amorphous form of InGaZnO<sub>4</sub>, O atom (bonded to 1 In and 3 Zn; 2.70 Å from the defect) at interstitial H (charge -1; as H on metal; nearest metals Zn at 1.7 Å, In at 1.9 Å, Zn at 2.6 Å, Zn at 3.4 Å and Ga at 3.4 Å) / r2SCAN (remark: not checked against measurements; a learned potential made the glass; usually not the lowest form at this charge; without the cell's charged background, about 0.2 eV higher per unit of positive charge; with the core hole its sign may differ) / initial-state ΔBE(O 1s) vs. the O mean in the defect-free film: -0.06 eV / initial-state O 1s core-level binding energy shift relative to the same atom in the defect-free structure: 0.03 eV